Formula; System; Theory; Remark; Thermodynamic threshold energy at 0 K [eV]
SiF(OH)2⁺ + OH + 2e⁻ channel in electron ionization of gas-phase SiF(OH)3; -; B2GP-PLYP-D3(BJ)//ωB97X-D3(BJ); not checked against measurements; 13.24
gas-phase dissociative ionization e⁻ + tmeda → (CH3)2NCHCH2N(CH3)2⁺ + H + 2 e⁻; parent molecule: tetramethylethylenediamine; r2SCAN-D4//ωB97X-D3(BJ); -; 8.81